Simulation summary

With r2SCAN+rVV10, we obtain for a Si-on-Zn substitution in ordered Mg0.5Zn0.5Se (P-4m2, No. 115) (an ordered alloy) a distance between Si and its nearest neighbor Se in the +2 charge state of 2.30 angstrom, an off-centre displacement of the Si atom at charge +2 of 0.01 angstrom, a distance between Si and its nearest neighbor Se in the 0 charge state of 2.40 angstrom and an off-centre displacement of the Si atom at charge 0 of 1.59 angstrom.
With DFT-HSE06, we obtain for a Si-on-Se substitution in ordered Mg0.25Zn0.75Se (P-43m, No. 215) (an ordered alloy) a distance between Si and its nearest neighbor Se in the +4 charge state of 2.33 angstrom, an off-centre displacement of the Si atom at charge +4 of 2.43 angstrom, a distance between Si and its nearest neighbor Zn in the +2 charge state of 2.30 angstrom, an off-centre displacement of the Si atom at charge +2 of 1.82 angstrom, a distance between Si and its nearest neighbor Zn in the 0 charge state of 2.38 angstrom and an off-centre displacement of the Si atom at charge 0 of 0.69 angstrom.